First-principles data

[LAK on r²SCAN+rVV10 geometries] technetium-doped 2H-WSe₂ (P63/mmc) at a doping level of 6.7×10²⁰ atoms/cm³ (4.17% W-site substitution), bulk layered crystal, periodic array of neutral dopants, at the undoped r2SCAN+rVV10 lattice, site symmetry mm2, no spin-orbit coupling (remark: not checked against measurements; another form is close in energy, and other methods may prefer it): mean energy of the minority-spin Tc d level in the conduction band (above the valence band edge) = 1.52 eV, bottom of the minority-spin Tc d level in the conduction band (above the valence band edge) = 1.40 eV, top of the minority-spin Tc d level in the conduction band (above the valence band edge) = 1.73 eV, filling of the minority-spin Tc d level in the conduction band = 0.0 %, share on Tc of the minority-spin Tc d level in the conduction band = 31 %